L10 NiCu [P4/mmm] was studied in r2SCAN meta-GGA, where its strongest Raman line efficiency equals 0 ×10⁻⁹ per cm per sr and its total Raman efficiency equals 0 ×10⁻⁹ per cm per sr.
Within r2SCAN meta-GGA, Sc3TlB [Pm-3m] is found to have a strongest Raman line efficiency of 0 ×10⁻⁹ per cm per sr and a total Raman efficiency of 0 ×10⁻⁹ per cm per sr.
Within r2SCAN meta-GGA, L10 CoNi [P4/mmm] is found to have a strongest Raman line efficiency of 0 ×10⁻⁹ per cm per sr and a total Raman efficiency of 0 ×10⁻⁹ per cm per sr.
delta-HfN was studied in r2SCAN meta-GGA, where its strongest Raman line efficiency equals 0 ×10⁻⁹ per cm per sr and its total Raman efficiency equals 0 ×10⁻⁹ per cm per sr.
NiCu7 [Fm-3m] was studied in r2SCAN meta-GGA, where its strongest Raman line efficiency equals 0 ×10⁻⁹ per cm per sr and its total Raman efficiency equals 0 ×10⁻⁹ per cm per sr.
Pt3Cd [Cmmm] was studied in r2SCAN meta-GGA, where its strongest Raman line efficiency equals 0 ×10⁻⁹ per cm per sr and its total Raman efficiency equals 0 ×10⁻⁹ per cm per sr.
Within r2SCAN meta-GGA, β-MgPd3 [Pm-3m] is found to have a strongest Raman line efficiency of 0 ×10⁻⁹ per cm per sr and a total Raman efficiency of 0 ×10⁻⁹ per cm per sr.
TiNbN2 [P4/mmm] was studied in r2SCAN meta-GGA, where its strongest Raman line efficiency equals 0 ×10⁻⁹ per cm per sr and its total Raman efficiency equals 0 ×10⁻⁹ per cm per sr.
Within r2SCAN meta-GGA, BaInO3 [Pm-3m] is found to have a strongest Raman line efficiency of 0 ×10⁻⁹ per cm per sr and a total Raman efficiency of 0 ×10⁻⁹ per cm per sr.
Within r2SCAN meta-GGA, B2 MgRh is found to have a strongest Raman line efficiency of 0 ×10⁻⁹ per cm per sr and a total Raman efficiency of 0 ×10⁻⁹ per cm per sr.
Within r2SCAN meta-GGA, Ti3InN [Pm-3m] is found to have a strongest Raman line efficiency of 0 ×10⁻⁹ per cm per sr and a total Raman efficiency of 0 ×10⁻⁹ per cm per sr.
Ag7In [Fm-3m] was studied in r2SCAN meta-GGA, where its strongest Raman line efficiency equals 0 ×10⁻⁹ per cm per sr and its total Raman efficiency equals 0 ×10⁻⁹ per cm per sr.
TiW7 [Im-3m] was studied in r2SCAN meta-GGA, where its strongest Raman line efficiency equals 0 ×10⁻⁹ per cm per sr and its total Raman efficiency equals 0 ×10⁻⁹ per cm per sr.
rock-salt YN [Fm-3m] was studied in r2SCAN meta-GGA, where its strongest Raman line efficiency equals 0 ×10⁻⁹ per cm per sr, its total Raman efficiency equals 0 ×10⁻⁹ per cm per sr and its mean electronic permittivity equals 9.56.
Within r2SCAN meta-GGA, B2 ScPt [Pm-3m] is found to have a strongest Raman line efficiency of 0 ×10⁻⁹ per cm per sr and a total Raman efficiency of 0 ×10⁻⁹ per cm per sr.
B2 TiCo [Pm-3m] was studied in r2SCAN meta-GGA, where its strongest Raman line efficiency equals 0 ×10⁻⁹ per cm per sr and its total Raman efficiency equals 0 ×10⁻⁹ per cm per sr.